Computed values

gas-phase reaction Sb(NEtMe)3 → Sb(NEtMe)2 + NEtMe; PBE0-D3(BJ); d_reactant(Sb-N), leaving ligand 2.042 angstrom; total Mayer-Wiberg bond order to the leaving ligand 0.79; relaxed force constant of the breaking bond 249 N/m; Bader charge of the leaving ligand in the reactant -0.53 e; electronic dissociation energy with fragments kept at their geometries in the reactant 256 kJ mol⁻¹
gas-phase reaction Sb(NCO)3 → Sb(NCO)2 + NCO; PBE0-D3(BJ); d_reactant(Sb-N), leaving ligand 2.021 angstrom; total Mayer-Wiberg bond order to the leaving ligand 0.73; relaxed force constant of the breaking bond 246 N/m; Bader charge of the leaving ligand in the reactant -0.63 e; electronic dissociation energy with fragments kept at their geometries in the reactant 342 kJ mol⁻¹